Computed values

r2SCAN predicts that AlV5 (space group C2/m) has a lattice constant a of 4.318 Å, a lattice constant b of 12.38 Å and a lattice constant c of 3.048 Å.
HSE06 predicts that Ge_Si (4-fold site) in Co3Si7 (space group Im-3m) (3.57% Ge substitution) has a lattice constant a of 7.881 Å, a mean distance from the doped site to its 4 nearest neighbours of 2.360 Å and a change in volume per atom of 0.482 %.
r2SCAN gives AgPdSc2 (space group Fm-3m) a lattice constant a of 6.705 Å.
r2SCAN gives Ge_Ga (site 2 of 2) in Al3Ga4Sb7 (space group R3) (on 1 of 8 sublattice sites) a lattice constant a of 11.55 Å, a lattice constant c of 10.68 Å, a mean distance from the doped site to its 4 nearest neighbours of 2.725 Å and a change in volume per atom of 0.977 %.